DFT results

PBEsol+DMFT gives infinite-layer LaNiO2 a largest lasting moment of a d shell in the paramagnet of 0.813 μB and a largest instantaneous moment of a d shell of 1.081 μB.
PBEsol+DMFT predicts that a neutral Mo-on-Fe antisite in MgMoFe4 (F-43m) (24-atom cell) has a largest lasting moment of a d shell in the paramagnet of 1.071 μB and a largest instantaneous moment of a d shell of 2.064 μB.
PBEsol+DMFT gives the (001) surface plane of iron monoaluminide (FeAl) (Imma) (d_slab = 8.2 Å) a largest lasting moment of a d shell in the paramagnet of 1.981 μB and a largest instantaneous moment of a d shell of 2.371 μB.
PBEsol+DMFT predicts that Fe7Pt6Pd (P4/mmm) has a largest lasting moment of a d shell in the paramagnet of 2.677 μB and a largest instantaneous moment of a d shell of 2.871 μB.
PBEsol+DMFT predicts that a neutral Si vacancy (VSi) in MnAlSi (Pnma) (cell size N_atoms = 24) has a largest lasting moment of a d shell in the paramagnet of 1.605 μB and a largest instantaneous moment of a d shell of 2.406 μB.
PBEsol+DMFT gives Ta2Ti3C5 (Immm) a largest lasting moment of a d shell in the paramagnet of 0.032 μB, a largest instantaneous moment of a d shell of 1.497 μB and a mass enhancement of the quasiparticles of 1.045.
PBEsol+DMFT gives Mn at the Cu position (MnCu) in RhCuSe4 (P2/m) (substitution level 1/4) a largest lasting moment of a d shell in the paramagnet of 3.471 μB and a largest instantaneous moment of a d shell of 3.656 μB.
PBEsol+DMFT predicts that Si substituting for Bi in FeBi2O6 (P42/mnm) (1 in 8) has a largest lasting moment of a d shell in the paramagnet of 4.677 μB and a largest instantaneous moment of a d shell of 4.710 μB.
PBEsol+DMFT predicts that Ca3NiIn3Ge2 (P-62m) has a largest lasting moment of a d shell in the paramagnet of 0.036 μB, a largest instantaneous moment of a d shell of 0.967 μB and a mass enhancement of the quasiparticles of 1.052.
PBEsol+DMFT gives V2WMoS8 (P3m1) a largest lasting moment of a d shell in the paramagnet of 0.486 μB and a largest instantaneous moment of a d shell of 1.809 μB.
PBEsol+DMFT gives W3VS5Se3 (P3m1) a largest lasting moment of a d shell in the paramagnet of 0.518 μB and a largest instantaneous moment of a d shell of 1.843 μB.
PBEsol+DMFT gives MnPbTeO6 (P312) (remark: not the ground state) a largest lasting moment of a d shell in the paramagnet of 2.959 μB and a largest instantaneous moment of a d shell of 3.158 μB.